Simulation summary

When Si–Cl bond cleavage by F⁻ in Si(SiH3)3–Cl (a cluster model of halogen-etched silicon) in aqueous solution (plus 3 explicit H2O, etchant conc. 1 M, proceeding associatively) is calculated with DLPNO-CCSD(T)/CBS//B3LYP-D4 plus ωB97M-V/SMD solvation (remark: this method missed its lab check; the change with temperature is unreliable; rough, as its top isn't a saddle), the log10(k_Eyring/s⁻¹) per bond at 80 °C with 1 mol/L etchant is 5.8.

We ran r2SCAN-D4/SMD//B3LYP-D4 on the wet-etch step in which aqueous OH⁻ cleaves SiH3-H at the Si-H bond (plus 3 explicit H2O, etchant conc. 1 M, proceeding associatively) (remark: this method missed its lab check; the change with temperature is unreliable) and found that its log10(k_Eyring/s⁻¹) per bond at 80 °C with 1 mol/L etchant is 2.6.

When hydrolysis of the Ge–O bond in the GeO2 cluster model GeCl2(OH)-OGeH3 by H2O in aqueous solution (in neat water with 3 additional explicit waters, associative route) is calculated with ωB97M-V/C-PCM//B3LYP-D4 (remark: this method missed its lab check; the change with temperature is unreliable), the log10 of the Eyring rate constant per bond (s⁻¹) in pure water at 80 °C is 7.1 and the log10 of the Eyring rate constant per bond (s⁻¹) in pure water at 160 °C is 6.5.

When the cleavage of the Ge–O bond by HF in water for the Ge(OH)2F-OGe(OH)3 cluster model of GeO2 (plus 3 explicit H2O, etchant conc. 1 M, proceeding associatively) is calculated with PBE0-D3(BJ)/SMD//B3LYP-D4 (remark: this method missed its lab check; the change with temperature is unreliable), the log10(k_Eyring/s⁻¹) per bond at 80 °C with 1 mol/L etchant is 7.4.

When the wet chemical oxidation of the Ge-Si bond in SiGe (cluster model Ge(SiH3)(OH)2-SiH3) by ClO⁻ in water (reactants plus 3 explicit H2O, etchant conc. 1 M, multistep oxidative route) is calculated with LC-ωPBE-D3(BJ)/SMD//B3LYP-D4 (remark: this method missed its lab check; the change with temperature is unreliable; ωB97M-V's barriers for Ge and SiGe are far above those from measured etch rates), the log10(k_Eyring/s⁻¹) per bond at 80 °C with 1 mol/L etchant is 1.8.

When Si–Cl bond cleavage by F⁻ in SiH(SiH3)2–Cl (a cluster model of halogen-etched silicon) in aqueous solution (plus 3 explicit H2O, etchant conc. 1 M, proceeding associatively) is calculated with PBE0-D3(BJ)/SMD//B3LYP-D4 (remark: this method missed its lab check; the change with temperature is unreliable; rough, as its top isn't a saddle), the log10(k_Eyring/s⁻¹) per bond at 80 °C with 1 mol/L etchant is 5.8.

When the aqueous-phase scission of the Si-C linkage by OH⁻ in the SiF3-CH3 cluster representing an organosilicate low-κ dielectric (plus 3 explicit H2O, etchant conc. 1 M, proceeding associatively) is calculated with ωB97M-V/C-PCM//B3LYP-D4 (remark: this method missed its lab check; the change with temperature is unreliable), the log10(k_Eyring/s⁻¹) per bond at 80 °C with 1 mol/L etchant is -7.4.

When the aqueous reaction of H2SO4 with Ti(OH)3-NHTi(OH)3 (a model cluster for the oxidised surface of titanium nitride) that breaks the Ti–N bond (3 additional explicit water molecules, 1 M preassociated etchant, incoming ligand binds to the metal first) is calculated with PBE0-D3(BJ)/SMD//B3LYP-D4 (remark: this method missed its lab check; the change with temperature is unreliable; rough, as its top isn't a saddle; the metal has fewer neighbors than in many solids, so may react far more easily than its film; the metal may hold too few waters; ωB97M-V's barriers on metals are below measured ones; forms with a further bridge, which can be much lower, were left out), the log10 k (Eyring, per bond, k in s⁻¹, 80 °C, 1 M preassociated etchant) is 7.4 and the log10 k (Eyring, per bond, k in s⁻¹, 160 °C, 1 M preassociated etchant) is 8.7.